First-principles data

Task: estimate the r2SCAN+rVV10 result for an N atom (in C2H6N; bonded to 2 C, and to C of the surface) of reacted Sn(NMe2)4 (split into C7H21N3Sn (with CH3 from the slab, with no bond to the surface) and C2H6N (on Si)) on CH3-functionalized α-cristobalite SiO2(101) with 4.9 Si–CH3 sites/nm² (surface concentration Γ = 0.61 nm⁻²) (remark: other products may be lower).
Answer: N–C bond length 1.46 Å, N–C bond length to the surface 1.46 Å and z − z(top heavy atom of the adsorbate-free surface) 3.3 Å

Q: What does r2SCAN+rVV10 give for an N atom (in C6H18HfN3; bonded to 2 C and Hf) of the adsorbed product of the step Hf(NMe2)4 → Hf(NMe2)3* + NMe2* on bare W(110) (coverage 0.88 per nm²) (remark: the product may have lower forms)?
A: The N–C bond length is 1.45 Å, the N–Hf bond length is 2.05 Å and the z − z(top heavy atom of the adsorbate-free surface) is 4.1 Å.

Q: What does r2SCAN+rVV10 give for an N atom (in C8H25MoN4; bonded to 2 C and Mo; accepting an H bond from O) of reacted Mo(NMe2)4 (turned into C8H25MoN4 (with H from the slab, on O)) on amorphous Al2O3 with 7.2 OH per nm² (coverage 0.90 per nm²) (remark: one small patch, and a learned potential made the glass; the surface is metastable, as it has a lower form; other products may be lower)?
A: The N–C bond length is 1.46 Å, the N–Mo bond length is 1.99 Å, the r(H···A) as hydrogen-bond acceptor from O–H is 2.09 Å and the z − z(top heavy atom of the adsorbate-free surface) is 1.0 Å.

Task: estimate the RPBE at r2SCAN's lattice result for an interstitial N atom in 4H-SiC (4H structure, net charge 0, Cs-symmetric geometry).
Answer: N-C bond distance at the defect site 1.381 Å